DFT results

Q: What does r2SCAN+D3(BJ) give for SiSe2 in P-3m1?
A: The electron band mass is 0.32 mₑ.

Q: What does DFT (r2SCAN) give for UNiSb2 in #129 (remark: not the ground state; doubtful)?
A: The cell volume per atom is 22.4 Å^3/atom.